First-principles data

| crystal | space group | system | method | result |
|---|---|---|---|---|
| Zn2Rh3Ca | No. 191 | (21-32) face | DFT-PBEsol | surface energy 1.63 J/m² |
| CuGe3Se4 | No. 166 | - | r2SCAN+rVV10 | bulk modulus 34 GPa |